First-principles data

Compound  Space group  Theory  Excess enthalpy over a mechanical mixture of C2/m GaNbO$_4$ and C2/m AlNbO$_4$ [meV per atom]
AlGaNb$_2$O$_8$  Cm  GGA-PBEsol  4.620